{"compound": "Fr3(SO4)2", "space_group": "C2/m", "method": "r2SCAN", "volume [Å³ per atom]": 21.0}
{"compound": "Li2PtSb", "space_group": "F-43m", "method": "r2SCAN", "permittivity at 633 nm (ε1)": -2.2, "permittivity at 633 nm (ε2)": 1.6}
{"compound": "V6Cr5Al", "space_group": "Immm", "method": "r2SCAN", "nearest neighbours (V–Cr) [Å]": 2.50, "nearest neighbours (V–Al) [Å]": 2.61}
{"compound": "VCuSb", "space_group": "P4/nmm", "method": "r2SCAN", "unscreened plasma energy of free electrons [eV]": 3.91, "least unscreened plasma energy over polarisations [eV]": 2.05, "lowest plasmon [eV]": 16.74, "sunlight absorbed by an opaque piece [%]": 49, "daylight through a 10 nm film [%]": 24, "width of hyperbolic range [eV]": 0.00}
{"compound": "V3W4Mo", "space_group": "P4/mmm", "method": "r2SCAN", "plasma frequency [eV]": 6.91, "rms Fermi velocity [×10⁵ m/s]": 7.18, "resistivity times mean free path [×10⁻¹⁶ Ω m²]": 8.24, "lowest plasma frequency [eV]": 6.41, "highest plasma frequency [eV]": 7.14, "resistivity times mean free path along best axis [×10⁻¹⁶ Ω m²]": 7.71}
{"compound": "CuAgZn5", "space_group": "P4/mmm", "method": "r2SCAN", "electrons per atom (filled shells, Cu 3d)": 9.8, "band centre from the Fermi level (filled shells, Cu 3d) [eV]": -3.61, "electrons per atom (filled shells, Ag 4d)": 9.9, "band centre from the Fermi level (filled shells, Ag 4d) [eV]": -5.54, "electrons per atom (filled shells, Zn 3d)": 10, "band centre from the Fermi level (filled shells, Zn 3d) [eV]": -7.64}
{"compound": "Sr8RhAu2", "space_group": "C2/m", "method": "r2SCAN", "electrons per atom (filled shells, Rh 4d)": 9.2, "band centre from the Fermi level (filled shells, Rh 4d) [eV]": -1.84, "electrons per atom (filled shells, Au 5d)": 9.9, "band centre from the Fermi level (filled shells, Au 5d) [eV]": -4.77}
{"compound": "Zn2MnSbO6", "space_group": "P1", "method": "r2SCAN+U", "Neel temperature [K]": 13, "mean field temperature [K]": 20, "Curie Weiss temperature [K]": -2.3, "magnon bandwidth [meV]": 3.5, "fastest magnon speed [km/s]": 1.2, "slowest magnon speed [km/s]": 0.24}
{"compound": "orthorhombic CaVO3", "space_group": "Pnma", "method": "r2SCAN+U", "mean Bader basin volume (Ca) [Å³]": 11.1, "mean Bader basin volume (V) [Å³]": 6.7, "mean Bader basin volume (O) [Å³]": 12.0}
{"compound": "Li3Sm2YTe6", "space_group": "C2/m", "method": "r2SCAN+rVV10 shifted to the HSE06 gap", "refractive index at long wavelengths": 2.78, "electronic permittivity": 7.71, "refractive index at 589 nm": 3.19, "birefringence at long wavelengths": 0.122, "birefringence at 589 nm": 0.242, "onset of direct absorption at 1 per μm [eV]": 2.72}
{"compound": "MgZr3Cu4", "space_group": "I4/mmm", "method": "r2SCAN", "remark": "metallic, and in good metals electrons carry most of the heat", "bulk over shear modulus": 3.77, "longitudinal sound speed [km/s]": 4.79, "transverse sound speed [km/s]": 2.12, "mean sound speed [km/s]": 2.39, "Debye temperature [K]": 279, "minimum lattice thermal conductivity [W/(m K)]": 0.77}
{"compound": "MgTiSiO5", "space_group": "Cc", "method": "r2SCAN", "density [g/cm³]": 3.37}
{"compound": "CdZnS2", "space_group": "P3m1", "method": "r2SCAN shifted to the HSE06 gap", "calculated onset above band gap [eV]": 0.05, "onset of direct absorption at 10 per μm [eV]": 4.00, "direct absorption at 589 nm [per μm]": 0.00, "efficiency of an ideal solar cell 0.5 μm thick by direct absorption [%]": 11.2}
{"compound": "RhGe2Te2Se2", "space_group": "C2/m", "method": "r2SCAN+rVV10", "elastic constant (C46) [GPa]": -6.7}
{"compound": "CuTi3S6", "space_group": "R-3", "method": "r2SCAN", "quadrupole coupling size (S) [MHz]": 5.49, "highest NQR line (S) [MHz]": 2.75}
{"compound": "Sc6Ir5Au", "space_group": "Cmmm", "method": "r2SCAN", "resistivity times mean free path along worst axis [×10⁻¹⁶ Ω m²]": 25.1, "spin polarisation of current [%]": 27}
{"compound": "Ba4N2HCl", "space_group": "R-3m", "method": "r2SCAN+rVV10", "energy of formation [eV per atom]": -1.19}
{"compound": "YPd2Ga2", "space_group": "I4/mmm", "method": "r2SCAN", "mean Bader basin volume (Y) [Å³]": 16.4, "mean Bader basin volume (Pd) [Å³]": 22.7, "mean Bader basin volume (Ga) [Å³]": 15.6}
{"compound": "TiCoAl", "space_group": "Pnma", "method": "r2SCAN", "field gradient Vzz (Ti) [×10²¹ V/m²]": 2.26, "field gradient's asymmetry (Ti)": 0.54, "quadrupole coupling size (Ti) [MHz]": 13.5, "highest NQR line (Ti) [MHz]": 2.81, "field gradient Vzz (Co) [×10²¹ V/m²]": 6.21, "field gradient's asymmetry (Co)": 0.78}
{"compound": "C3H7CoNO7", "space_group": "P212121", "method": "r2SCAN+U+rVV10", "Neel temperature [K]": 17, "mean field temperature [K]": 24, "Curie Weiss temperature [K]": -25, "magnon bandwidth [meV]": 4.2, "fastest magnon speed [km/s]": 2.4, "slowest magnon speed [km/s]": 1.8}
{"compound": "Ca6ZrO8", "space_group": "Fm-3m", "method": "r2SCAN", "bulk over shear modulus": 1.48, "longitudinal sound speed [km/s]": 7.66, "transverse sound speed [km/s]": 4.57, "mean sound speed [km/s]": 5.06, "Debye temperature [K]": 618, "minimum lattice thermal conductivity [W/(m K)]": 1.6}
{"compound": "La2Ir4Ge3Sb", "space_group": "P-4m2", "method": "r2SCAN", "quadrupole coupling size (Sb) [MHz]": 174, "highest NQR line (Sb) [MHz]": 52.2}
{"compound": "ScTaN2", "space_group": "P63/mmc", "method": "r2SCAN", "bulk over shear modulus": 1.38, "longitudinal sound speed [km/s]": 7.64, "transverse sound speed [km/s]": 4.64, "mean sound speed [km/s]": 5.12, "Debye temperature [K]": 692, "minimum lattice thermal conductivity [W/(m K)]": 1.9}
{"compound": "K4TiO4", "space_group": "P-1", "method": "r2SCAN", "calculated least direct gap [eV]": 3.83}
{"compound": "KFeP", "space_group": "P4/nmm", "method": "r2SCAN+rVV10", "electrons per atom (filled shells, K 3p)": 6.0, "band centre from the Fermi level (filled shells, K 3p) [eV]": -15.44, "electrons per atom (filled shells, Fe 3d)": 6.7, "band centre from the Fermi level (filled shells, Fe 3d) [eV]": -3.16, "electrons per atom (filled shells, P 3p)": 4.2, "band centre from the Fermi level (filled shells, P 3p) [eV]": -3.64}
{"compound": "Mg10Si3O14F4", "space_group": "Pnnm", "method": "HSE06", "calculated band gap [eV]": 6.96}
{"compound": "NbFeCoAl", "space_group": "F-43m", "method": "r2SCAN", "interband ε2 (3 eV)": 24, "interband ε2 (5 eV)": 8.4}
{"compound": "CsNa2GaF6", "space_group": "R3", "method": "r2SCAN", "electron mass (in the ab plane) [m_e]": 0.57, "electron mass (along c) [m_e]": 0.53}
{"compound": "Na3Ca2SbS6", "space_group": "C2/m", "method": "HSE06", "calculated band gap [eV]": 1.90}
{"compound": "KBiTe2", "space_group": "R-3m", "method": "r2SCAN+rVV10", "energy of formation [eV per atom]": -0.73}
{"compound": "Y3Mg3Ir2Ga", "space_group": "P-62m", "method": "r2SCAN", "nearest neighbours (Mg–Ga) [Å]": 2.75, "nearest neighbours (Mg–Ir) [Å]": 2.78, "nearest neighbours (Y–Ir) [Å]": 3.00}
{"compound": "Cu11P3", "space_group": "Amm2", "method": "r2SCAN", "permittivity at 633 nm (ε1)": -1.6, "permittivity at 633 nm (ε2)": 21}